DFT results

## (103)-oriented MnCa2F6 surface (space group I4/mmm, #139)
r²SCAN+U results
ionisation energy: 6.83 eV

## (101)-oriented ZnCa5O6 surface (space group C2/m, #12)
r²SCAN+rVV10 results
ionisation energy: 4.08 eV

## ZrHf3N2 (space group C2/m, #12), Zn at infinite dilution
DFT-PBEsol results
enthalpy of dissolution per Zn atom: 1.84 eV
heat of solution of zinc at its solubility limit: 2.56 eV
Zn-induced volume change per dopant atom: 12.1 Å^3

## ZnIn2SnO6 (space group R3), Co on In's site
r²SCAN, against HSE06's band edges results
donor ionization energy: 1.36 eV
acceptor CTL w.r.t. VBM: 2.76 eV
distance of the deepest charge transition level from the closer band edge: 1.36 eV

## Ti7Zn8GeN16 (space group P1, #1)
r²SCANh results
calculated electronic band gap: 3.55 eV

## (100)-oriented Ti4SrBa3O12 surface (space group I4mm, #107)
r²SCAN+rVV10 results
surface energy γ: 1.51 J/m2

## SnK2Te2 (space group Cmc21, #36)
DFT-HSE06 results
calculated electronic band gap: 1.73 eV

## tetradymite-type Sb2Te2Se (space group R-3m)
r²SCAN+D4 results
E_f: -0.18 eV/atom

## GaSc3O6 (space group R-3, #148)
r²SCAN+rVV10, with faces that a learned potential relaxed and DFT didn't results
E_form of a 5 nm particle from MLFF-relaxed slabs not re-relaxed in DFT: -3.314 eV/atom

## Ag3Tb2RbTe5 (space group Cmcm, #63)
DFT-HSE06 results
remark: 4f levels left out
calculated electronic band gap: 1.54 eV

## (110)-oriented thortveitite-type cadmium pyroarsenate surface
DFT-r2SCAN results
ionisation energy: 7.52 eV

## (131)-oriented NiYGe2 surface (space group Cmcm, #63)
DFT-r2SCAN results
hydrogen adsorption energy calculated with the r²SCAN functional: -0.222 eV
CO adsorption energy (r2SCAN): -1.76 eV
E_ads(H) − E_ads(CO) (r²SCAN): 1.53 eV

## Mn2BaP2 (space group I4/mmm, #139)
DFT-r2SCAN results
density: 4.82 g/cm^3
energy above the lowest-energy combination of other phases: -225 meV/atom
cohesive energy (E_coh): 4.10 eV/atom

## AgZn15O12S4 (space group Cm)
DFT-r2SCAN results
remark: the magnetic order is undecided
magnetic moment per atom: 0.03 μB per atom

## ullmannite-type IrSbSe (space group P213)
r²SCAN+rVV10 results
average volume per atom: 19.9 A^3/atom

## Ir7ZnSr24O48 (space group P-1, #2)
DFT-r2SCAN results
remark: the magnetic order is undecided
magnetic moment per atom: 0.06 μB per atom

## GdHfRh2 (space group P4/mmm), (001) surface
DFT-r2SCAN results
workfunction: 2.27 eV

## Ca3Al2O6 (space group R-3)
DFT-HSE06 results
E_f: -3.04 eV/atom
lab value: Ca3Al2O6 (Pa-3): formation enthalpy -857.5 kcal/mol (298 K)

## alpha-cadmium diphosphide
HSE06+D3 results
magnetic moment per atom: 0.00 μB per atom

## Ca2BiScO6 (space group P21/c)
r²SCAN+rVV10 results
calculated electronic band gap: 2.74 eV

## Ta5Sb4 (space group I4/m, #87)
DFT-r2SCAN results
shear modulus of elasticity: 59 GPa
modulus of elasticity: 150 GPa

## Mg8FeAl15O32 (space group R-3m)
DFT-r2SCAN results
bulk modulus K: 199 GPa

## TlLu3C (space group Pm-3m, #221)
DFT-r2SCAN results
E_f: -0.65 eV/atom

## Cu3Mg2SbO6 (space group R-3c)
DFT-HSE06 results
calculated electronic band gap: 2.53 eV